{"compound": "third transition state in the aqueous cleavage of the Si-P bond of SiH2(OH)-PH2 (a cluster model of phosphorus-doped silicon) by water (helped by H3PO4)", "system": "3 further explicit waters, etchant at 1 mol/L, associative path; at this point: Si-P breaks and 4 H transfers", "method": "ωB97M-V/SMD//B3LYP-D4", "Si-P WBO (bond to leaving group)": 0.30, "IAO charge on the central Si atom [e]": 1.28, "intrinsic atomic orbital (IAO) charge of the departing phosphorus [e]": 0.16}